Computed values

In2Ga2Al3N7 in Cm by HSE06 (remark: doubtful: it includes the strain energy of another functional's geometry) -> energy of mixing from In4Al3N7 and Ga4Al3N7 in the Imm2 structure 11.53 meV/atom
InGa3Al3N7 in Cm, No. 8 by BEEF-vdW (remark: doubtful: it includes the strain energy of another functional's geometry) -> energy of mixing from In4Al3N7 and Ga4Al3N7 in the Imm2 structure 13.54 meV/atom